Calculated properties

Ag in an interstitial position in cubic Sc₂O₃ in Ia3̄, No. 206 was studied in DD-RSH-CAM, where its distance from the Ag atom to its nearest neighbour, O (charge +3) equals 2.13 Å, its distance from the Ag atom to its nearest neighbour, O (charge +2) equals 2.12 Å and its distance from the Ag atom to its nearest neighbour, O (charge +1) equals 2.31 Å.